RPBE run on tantalum at a Σ = 17 (410)[001] symmetrical tilt boundary in an fcc copper bicrystal, 1 solute atom per 0.79 nm² (remark: only its sign in r2SCAN was checked against measurements) finished: Rice-Wang change in work of separation per solute atom, solute at its most stable site on either fracture surface (negative if embrittling) = 0.41 eV
r2SCAN+rVV10 run on H/Si0.5Ge0.5(100)-(2×1) with two H per dimer (one on each atom), gain peak (mostly the C-H stretch of CH2 bonded to C and N) in the infrared difference spectrum (after less before, reacting groups only, field normal to the surface, 20 cm-1 line width) of the step Si-H* + Hf(NEtMe)4 → Si-Hf(NEtMe)3* + HNEtMe, 1.2 nm² supercell (remark: not checked against measurements; one random arrangement of the alloy; the product may have lower forms) finished: ΔIIR gained per cell (equal-height single line) = 92 km/mol
rev-vdW-DF2 run on transition state for diffusion of F into the Si/Ti-terminated C54-TiSi2(131) surface, axes a < b < c, the most weakly bound atom of an adsorbed layer of 5.4 F atoms/nm² (4 per cell), with the others left on the surface, between its most stable site up to 2.15 Å deep and that 2.15 to 4.3 Å deep (remark: the saddle leads to a state with a displaced host atom) finished: height of the fluorine atom over the uppermost atoms of the pristine surface = -3.27 angstrom, distance between F and the closest Si atom = 1.74 angstrom, distance between F and the closest Ti atom = 2.04 angstrom, distance from F to its nearest F neighbor in the adlayer = 5.91 angstrom, Bader charge on F = -0.98 e
LAK ΔSCF on r2SCAN geometries run on Mo(110)–amorphous SiO2–Mo(110) junction with O added at an areal density of 1.8 nm⁻², Mo atom (bonded to 1 Ti at 2.59 Å, 10 Mo at 2.61 to 3.20 Å and 1 Si at 2.88 Å; bonded to the added Ti; in the electrode's outer plane) at Ti on Si's site (2.5 Å into the amorphous SiO2 from the electrode's outer plane) in a stack (remark: atoms' shifts narrowly missed their lab check; one small model of the interface; the stack has a lower, rebuilt form; includes a wider rearrangement of the stack) finished: Mo 3d5/2 BE (vs. EF, calibrated to one measured line) = 227.78 eV, Mo 3d XPS chemical shift from the mean line of the electrode interior in the defect-free stack = -0.34 eV
rev-vdW-DF2//r2SCAN+rVV10 run on β-Si3N4(10-10) with surface group densities of 4.5 nm⁻² for NH2 and 4.5 nm⁻² for NH, etch step (*N)SiF3 + H2O(g) → *NH + SiF3(OH)(g) (H2O breaking the last Si-N back bond; once the site has reacted with 2 HF; the site also has a dative bond to *NH2), 1.32 nm² supercell (remark: not checked against measurements) finished: adsorption energy ΔE_ads of the unreacted species (more negative = more strongly bound) = -0.62 eV, E_rxn (non-interacting products minus non-interacting reactants) = -0.05 eV
RPBE run on a single Ta adatom on Ir(111) under 1.5% of biaxial compression (remark: the same calculation in r2SCAN+rVV10 missed its lab check on metal adatoms) finished: Eb of the adatom relative to the free atom (negative = bound) = -7.261 eV
DD-r2SCAN run on diamond cubic silicon, substitutional Zn neighboring a Co interstitial, total spin moment of 0 μB in the +1 charge state and 1 μB in the 0 charge state (remark: may be a broken-symmetry spin state; the spin is unsure) finished: configuration coordinate displacement ΔQ for the +1/0 transition = 1.36 amu^½ Å, peak atomic displacement for the +1/0 charge-state pair = 0.10 angstrom
LAK on r2SCAN geometries run on amorphous In-Ga oxide (In:Ga = 1:5), O atom (bonded to 3 Ga; 3.23 Å from the defect) at an O vacancy holding one H (charge -1; as H on metal; the missing O was bonded to 3 Ga; nearest metals Ga at 1.4 Å, Ga at 1.9 Å, Ga at 2.0 Å, Ga at 3.2 Å and Ga at 3.5 Å) (remark: such values missed their lab check; a learned potential made the glass; metals trap two of the electrons, and in HSE06 such forms are almost never as stable as charge +1) finished: C_Q(¹⁷O) = 4.36 MHz